DFT results

Q: What does HSE06 give for the Mn_{Ga} defect in zinc-blende GaP (charge 0, spin 2, about C3v symmetry, nucleus: Ga with 4 P at 2.36 to 2.37 Å, 3.82 Å from the atom with the most spin, mean of 3 alike)?
A: The net spin on the atom (in its Voronoi cell) is 0.001 electrons, the net s spin on the atom (in its PAW sphere) is 0.004 electrons, the net p spin on the atom (in its PAW sphere) is -0.004 electrons and the net d spin on the atom (in its PAW sphere) is -0.002 electrons.

Task: estimate the RPBE//rev-vdW-DF2 result for the reaction AlCl3* → AlCl2* + Cl* on Al-terminated RuAl(100) precovered with 1.9 tmm per nm² (1.07 nm² cell, tmm: trimethylenemethane) (remark: the saddle has no imaginary mode on a rigid slab; the saddle is mainly another motion than the bond's breaking; the clean surface's value is doubtful).
Answer: energy of the transition state less that on the clean surface, both relative to the gas 1.10 eV

Task: estimate the r²SCAN result for a Ga atom (with a share of the trapped electrons; neighbours O at 1.88, 1.95 and 1.97 Å; nearest metal Ga at 2.42 Å; 1.38 Å from the defect) at an O vacancy with one H 2.1 Å away (charge -1; as H on metal; the missing O was bonded to 3 Ga; the metals nearest to the vacant site are Ga at 1.4 Å, Ga at 1.6 Å, Ga at 2.2 Å, Ga at 3.2 Å and Ga at 3.6 Å) in Ga2O3 in the amorphous phase (remark: such values missed their lab check; a learned potential made the glass; metals trap two of the electrons).
Answer: quadrupole coupling C_Q of ⁷¹Ga -18.5 MHz and field-gradient asymmetry η 0.78

Q: What does r2SCAN+rVV10 give for the etch step (*Ge)(*GeH)2Ge• + PF5(g) → (*Ge)(*GeH)2GeF + PF4(g) (the dangling bond taking F from PF5) on Ge(110), with one H on each top Ge atom (1.36 nm² cell) (remark: its k-points omit Γ, so the gap may be too wide)?
A: The computed gap of the thin slab with its surface states (before the step) is 0.81 eV, the computed gap of the thin slab with its surface states (at the transition state) is 1.29 eV and the computed gap of the thin slab with its surface states (after the step, with any gaseous product gone) is 2.13 eV.

Task: estimate the RPBE on r2SCAN geometries result for Hf migration by the vacancy mechanism in Ni2Si in Pnma (on Ni's site, paired with a vacancy of Ni, axes b < a < c) (remark: the same calculation in r2SCAN missed its lab check).
Answer: activation energy of diffusion at a fixed vacancy concentration 1.38 eV

Task: estimate the r²SCAN result for Li on Nb's site in amorphous Ni60Nb40 (mean over sites) (remark: this method missed its lab check; a learned potential made the glass; only 2 sites gave a value; sites were chosen for an easy hop of the host's atom).
Answer: activation energy of the vacancy hop relative to Nb's own (barrier difference less binding) -0.47 eV

Q: What does harmonic transition-state theory on optB88-vdW//rev-vdW-DF2 give for the reaction SiH3N(CH3)2* → N(CH3)2* + SiH3* on Si-terminated IrSi(011) (axes b < a < c) precovered with 7.6 Cl per nm² (1.57 nm² cell) (remark: the same calculation in rev-vdW-DF2 missed its lab check on clean surfaces' barriers; the layer rearranges into a higher form than its reference, and a lower one may exist; may be too fast, as any rise to the separated fragments isn't counted)?
A: The log10 of the reaction probability per collision from the gas (300 °C, if the layer doesn't block it) is -19.5.

Q: What does r²SCAN give for V_{Si}-O_{i} in zinc-blende SiGe (chemically ordered alloy, total spin moment of 1 μ_B in the -1 charge state and 0 μ_B in the -2 charge state) (remark: the same atoms are lower as another defect; such barriers missed their lab check, and real ones can be far lower)?
A: The classical capture barrier from the configuration-coordinate curves (electron capture at charge -1) is 0.00 eV, the Marcus capture barrier (electron capture at charge -1) is 0.00 eV and the Marcus capture barrier (hole capture at charge -2) is 0.64 eV.

Q: What does HSE06 give for a near-interface O vacancy with 2 N substituted for 2 O beside it, for amorphous HfO2 on amorphous In2O3 (z = 1.0 Å into amorphous HfO2, with z = 0 at interface 1) (remark: one site in one model; involves a charge at which two N have bonded as N2 or its anion; the defect moves or rebonds away from this site; its depth differs with its charge)?
A: The net spin moment (charge state +6) is 0.00 μB.

Task: estimate the optB88-vdW on rev-vdW-DF2 geometries result for an ordered monolayer of the sulfonic acid C8H18O3S (R-SO3H → RSO3* + H*, R = octyl, H* on a surface anion) on uncoated GaN(10-10) substrate (coverage 2.43 molecules nm⁻², 2 per surface cell) (remark: not checked against measurements).
Answer: reaction energy per molecule (from the uncoated surface and the gas, negative if favourable) -4.69 eV

Q: What does HSE06 give for Lu on Hf's site next to Sn on Hf's site in monoclinic HfO2 in P21/c (in its lowest form at each charge) (remark: not checked against measurements)?
A: The transition level above valence band (0/-1) is 0.58 eV, the pressure coefficient of the transition level's height above the valence band (0/-1) is -9 meV/GPa and the pressure coefficient of the transition level's depth below the conduction band (0/-1) is 9 meV/GPa.

Q: What does PBEsol give for a single Na atom adsorbed on Pd(111)?
A: The distance to the nearest Pd atom (at the easiest hop's saddle) is 2.80 Å, the height above the clean surface's outermost atom (at the easiest hop's saddle) is 2.40 Å, the Bader charge (at the easiest hop's saddle) is 0.84 e and the magnitude of its Hirshfeld spin moment (at the easiest hop's saddle) is 0.00 μB.

Task: estimate the rev-vdW-DF2 result for a bilayer of GaSe-type Ga2SSe (S-Ga-Ga-Se from the bottom) on GaSe midway between AbbA BaaB and AbbA CbbC stacking (sites lettered from the bottom, anions in capitals, strained to a common lattice) (remark: not checked against measurements; sensitive to the choice of valence shells).
Answer: energy relative to AbbA BaaB stacking 12.45 meV per unit cell and interlayer spacing between the facing atomic planes 3.285 Å

Q: What does HSE06-D3(BJ)//r2SCAN+rVV10 give for the etch step (*Si)2(*SiCl)CCl + HCl(g) → (*Si)2CHCl + *SiCl2 (HCl breaking the C-Si dimer bond; C in place of the reacting Si atom) on Si(100)-(2×1), with one Cl on each dimer atom (1.18 nm² cell) (remark: not checked against measurements)?
A: The adsorption energy before reaction (negative if bound) is -0.16 eV and the reaction energy (from the separated reactants to the product) is -1.43 eV.

Task: estimate the transition-state theory on r2SCAN on r2SCAN+rVV10 geometries result for one NH3 molecule in silicon-rich a-SiN:H ([H] = 13 at.%, cell composition Si52N56H16) (remark: not checked against measurements; the glass is a bond-switching model; for the intact gas, which may also react with the glass; uncertain by an order of magnitude or more; a real film may be far more permeable; in some cells the gas only turns or shifts at the saddle, or a lower path may be missing, or the gas reacts beyond the saddle, or one of the path's saddles is unconfirmed, so the barrier may be too low).
Answer: log10 of the permeability in mol/(m s Pa) (dilute gas, 200 °C, median over 5 cells) -54.4 and log10 of the permeability in mol/(m s Pa) (dilute gas, 400 °C, median over 5 cells) -43.1

Q: What does r²SCAN give for an O atom (bonded to 1 In, 1 Ga and 2 Zn; 3.04 Å from the defect) at an O vacancy holding one H (charge +1; as H on metal; the missing O was bonded to 1 Ga and 2 Zn; nearest metals Zn at 1.8 Å, Ga at 1.8 Å, Ga at 2.8 Å, Zn at 2.9 Å and Zn at 3.4 Å) in amorphous oxide with a metal composition of In:Ga:Zn = 1:3:6 (remark: not checked against measurements; a learned potential made the glass; without the cell's charged background, about 0.2 eV higher per unit of positive charge; with the core hole its sign may differ)?
A: The initial-state O 1s binding-energy shift (relative to its element's mean in the defect-free film) is 0.21 eV and the initial-state O 1s binding-energy shift (relative to the same atom without the defect) is 0.09 eV.

Q: What does rev-vdW-DF2//r2SCAN+rVV10 give for the reaction CoCp2 → Co(C5H5)* + C5H5* (dissociative adsorption) on bare Mo(110) facet (1.12 nm² surface cell) (remark: not checked against measurements)?
A: The reaction energy (from the separated reactants to the product) is -4.89 eV.

Q: What does harmonic transition-state theory on RPBE//rev-vdW-DF2 give for the reaction Co(iPr-dad)2* → Co(CH3CH(CH3)NCHCNCH(CH3)CH3)(iPr-dad)* + H* on Si-terminated CoSi2(111) precovered with 2.0 N(CH3)2 per nm² (1.49 nm² cell, iPr-dad: 1,4-diisopropyl-1,4-diazabutadiene) (remark: the barrier may be too high, as the path starts above the reactants' lowest state; any barrier to entering the layer is left out; may be too fast, as any rise to the separated fragments isn't counted)?
A: The log10 of the reaction probability per collision from the gas (300 °C, if the layer doesn't block it) is -29.2.

Q: What does r²SCAN give for CdTe (F-43m) with Al replacing 1.56% of the Cd atoms (2.3×10²⁰ cm⁻³) (neutral dopants in a periodic supercell, lattice constants fixed at the undoped r2SCAN+rVV10 values, without SOC) (remark: not checked against measurements)?
A: The shift of the valence band edge on doping (aligned at the host's cores) is -0.024 eV, the spectral weight kept by the valence band edge is 97 %, the share of the valence band edge on Al is 0.0 %, the shift of the conduction band edge on doping (aligned at the host's cores) is -0.046 eV, the spectral weight kept by the conduction band edge is 98 % and the share of the conduction band edge on Al is 1.3 %.

Q: What does r²SCAN give for an O atom (bonded to 4 In; 3.82 Å from the defect) at interstitial H (charge +1; as a hydroxyl; nearest metals In at 2.4 Å, In at 2.6 Å, In at 2.7 Å, In at 2.9 Å and In at 3.0 Å) in In2O3 in the amorphous phase (remark: such values missed their lab check; a learned potential made the glass)?
A: The quadrupole coupling C_Q of ¹⁷O is 1.69 MHz and the field-gradient asymmetry η is 0.73.

Q: What does HSE06 on r2SCAN geometries give for an O atom (bonded to 2 In and 1 Ga; 2.60 Å from the defect) at an O vacancy (charge 0; the missing O was bonded to 3 Ga; nearest metals Ga at 1.4 Å, Ga at 1.9 Å, Ga at 2.3 Å, In at 3.4 Å and Ga at 3.7 Å) in amorphous indium gallium oxide with an atomic In:Ga ratio of 1:1 (remark: such values missed their lab check; a learned potential made the glass; the sign means little, as η is near 1)?
A: The quadrupole coupling C_Q of ¹⁷O is 4.95 MHz.

Task: estimate the HSE06 result for Fe on Y's site in cubic Y2O3 in Ia-3 (charge 0, spin 5/2, on the Y site with 6 O at a mean 2.28 Å, about S6 symmetry, nucleus: Y with 6 O at 2.25 to 2.32 Å, 3.44 Å from the atom with the most spin, mean of 6 alike).
Answer: net spin on the atom (in its Voronoi cell) 0.001 electrons, net p spin on the atom (in its PAW sphere) 0.002 electrons and net d spin on the atom (in its PAW sphere) -0.001 electrons

Task: estimate the HSE06-D3(BJ)//r2SCAN+rVV10 result for the ligand transfer F* + B(CH3)3 → CH3* + BF(CH3)2, which hands CH3 to a top Al atom (originally bonded to 4 F and 2 O) on glassy AlOF (1.39 nm² surface cell) (remark: r2SCAN+rVV10 missed its lab check on barriers; includes a rearrangement after desorption; one site of one small amorphous model; the starting site has a lower form).
Answer: overall barrier (largest rise from any state to a later one, desorption included) 1.49 eV

Task: estimate the ωB97X-D3(BJ) result for the reaction of WF6 with CH3SH to form W(CH3S)F5 and HF in the gas phase.
Answer: reaction entropy at 298 K and 1 bar 0.3 J/(mol K) and zero-point contribution to the reaction enthalpy -0.3 kJ/mol